Calculated properties

Compound; Space group; Functional; Result
Fe2CuNi5; Pmmm; RPBE; net spin moment 1.13 Bohr magnetons per atom
AlB2PAs2; P3m1; HSE06; calculated band-gap energy 1.42 eV